We ran r²SCAN on hexagonal Gd₂Be₂GeSi (P-6m2) and found that its Ge NQCC (absolute value) is 10.0 MHz, its highest Ge NQR frequency is 1.67 MHz, its principal component of the electric field gradient at the silicon site is 0.31 ×10²¹ V/m² and its EFG asymmetry (Si) is 0.00.

When Au12In3Sn (Pmm2) is calculated with r²SCAN, the bulk resistivity times mean free path along the axis where the product is largest is 13.8 ×10⁻¹⁶ Ω m².

We ran r²SCAN on triclinic PtSi₄P₄ (P1) and found that its avg. Bader vol. (Pt) is 23.7 Å³, its avg. Bader vol. (Si) is 10.2 Å³ and its avg. Bader vol. (P) is 24.2 Å³.

We ran r2SCAN+rVV10 on Ag2BiGeTe4 (I-42m) and found that its unscreened free-electron (Drude) plasma energy is 2.51 eV, its minimum Drude plasma frequency over polarization directions is 0.76 eV, its lowest bulk plasmon energy is 13.51 eV, its interband absorption onset energy is 0.58 eV, its solar absorptance αs (opaque) is 65 % and its visible light transmittance of a 10 nm film is 47 %.

We ran r²SCAN on triclinic SrAuF₆ (P-1) and found that its principal component of the electric field gradient at the strontium site is -5.82 ×10²¹ V/m², its EFG asymmetry (Sr) is 0.31, its Sr NQCC (absolute value) is 42.9 MHz and its highest Sr NQR frequency is 7.10 MHz.

When Nb2Rh2GaBi (I-42d) is calculated with HSE06, the calculated energy gap is 1.06 eV.

When Hf5PdSn3 (P63/mcm) is calculated with r²SCAN, the Hf 5d orbital occupancy per atom is 3.1, the Hf 5d-band center vs. EF (occupied states) is -2.05 eV, the Pd 4d orbital occupancy per atom is 9.2, the Pd 4d-band center vs. EF (occupied states) is -3.87 eV, the Sn 5s orbital occupancy per atom is 1.3 and the Sn 5s-band center vs. EF (occupied states) is -8.07 eV.

When Cd4ZnSe5 (R3m) is calculated with r2SCAN+rVV10, the ratio of bulk modulus to shear modulus is 3.50, the longitudinal wave velocity is 3.72 km/s, the transverse speed of sound is 1.69 km/s, the Debye-averaged speed of sound is 1.91 km/s, the Debye temperature (ΘD) is 189 K and the minimum lattice thermal conductivity κ_min is 0.44 W/(m·K).

When Ni2IrSe6 (C2/m) is calculated with r2SCAN+rVV10, the spectral width of the hyperbolic regime is 0.00 eV and the average interband ε₂ between 800 and 2500 nm is 39.

We ran r²SCAN on cubic Ni₂₁InB₂₀ (Pm-3m) and found that its 400–700 nm absorption cross section per volume of a sphere in water in the small-particle limit is 19 μm²/μm³ and its 700–1350 nm absorption cross section per volume of a sphere in water in the small-particle limit is 6.0 μm²/μm³.

We ran r²SCAN on orthorhombic Sr₃Ag₂Sn (Cmmm) and found that its density of states at the Fermi level with spin-orbit coupling is 0.34 per eV per atom.

We ran r²SCAN on tetragonal Sr₂Pd₄InGe₃ (P-4m2) and found that its modulus of elasticity in shear is 28.2 GPa, its elastic modulus (E) is 76.5 GPa, its Poisson's ratio σ is 0.36, its mass per unit volume is 7.55 g/cm3, its bulk modulus −V(∂P/∂V) is 88.7 GPa and its elastic anisotropy index Aᵁ is 0.72.

When trigonal ScPd₂ZnAl₂ (P-3m1) is calculated with r²SCAN, the CIE 1976 lightness is 78, the a* (CIELAB colour) is 5, the CIE b* is 9 and the CIELAB chroma is 10.

When triclinic C₁₅H₁₃Br₂CoN₅S (P-1) is calculated with r2SCAN+rVV10, the average Bader charge of Co is 1.09 e, the average Bader charge of C is 0.15 e, the average Bader charge of N is -0.64 e, the average Bader charge of H is 0.10 e, the average Bader charge of S is -0.12 e and the average Bader charge of Br is -0.63 e.

When monoclinic K₂H₂P₂O₆·H₂O (P2₁/c) is calculated with r2SCAN shifted to the HSE06 gap, the refractive index along a* (λ = 589 nm) is 1.54, the refractive index for 589 nm light polarised parallel to the b-axis is 1.54 and the refractive index for 589 nm light polarised parallel to the c-axis is 1.56.

We ran r2SCAN+rVV10 on trigonal Sr₂SnSe₃ (P-3m1) and found that its convex hull distance ΔE_hull is 51 meV/atom, its cohesive energy of the solid is 4.28 eV atom⁻¹, its mass per unit volume is 4.98 g/cm3 and its E_form (SOC) is -1.695 eV atom⁻¹.

We ran r²SCAN on tetragonal ScAg₄ (I4/mmm) and found that its plasma energy ħω_p is 4.81 eV, its rms Fermi velocity ⟨v_F²⟩^(1/2) is 7.37 ×10⁵ m/s, its product of electrical resistivity ρ and carrier mean free path λ is 16.0 ×10⁻¹⁶ Ω m², its smallest principal plasma frequency is 4.68 eV, its plasma frequency along the direction where it is highest is 4.87 eV and its resistivity–mean free path product along the best axis is 15.9 ×10⁻¹⁶ Ω m².

When monoclinic K₃Na₃CuBr₈ (C2/m) is calculated with r2SCAN+U+rVV10, the Curie–Weiss temperature is -1.2 K.

When monoclinic CePu₂Br₆ (C2/m) is calculated with r2SCAN+rVV10, the average volume per atom is 32.3 Å3/atom.

We ran r²SCAN on TaPd5Cu2 (I4/mmm) and found that its modulus of elasticity in shear is 75.1 GPa, its elastic modulus (E) is 200 GPa, its Poisson's ratio σ is 0.33, its mass per unit volume is 12.2 g/cm3, its bulk modulus −V(∂P/∂V) is 194 GPa and its elastic anisotropy index Aᵁ is 0.69.

We ran r²SCAN on monoclinic AgCu₂F₄ (C2/c) and found that its logarithmic volume derivative of the magnetic moment is 0.03 and its bulk modulus −V(∂P/∂V) is 48.8 GPa.

We ran r2SCAN+U shifted to the HSE06 gap on monoclinic Li₂Mn₃AlO₈ (C2/m) and found that its long-wavelength refractive index is 2.15, its ε_inf is 4.63, its refractive index n (λ = 589 nm) is 2.25, its long-wavelength birefringence is 0.150, its 589 nm birefringence is 0.176 and its photon energy hν at the 1 per micron onset of direct absorption is 2.69 eV.

We ran r²SCAN on tetragonal La₅YAg₄ (P4/mmm) and found that its magnetic moment per atom is 0.00 μB/atom.

We ran r²SCAN on tetragonal Ti₂CuSn (P4/mmm) and found that its interband imaginary permittivity ε″ at 0.5 eV is 25, its interband imaginary permittivity ε″ at 0.75 eV is 35, its interband imaginary permittivity ε″ at 1 eV is 36, its interband imaginary permittivity ε″ at 1.25 eV is 31, its interband imaginary permittivity ε″ at 1.5 eV is 23 and its interband imaginary permittivity ε″ at 2 eV is 18.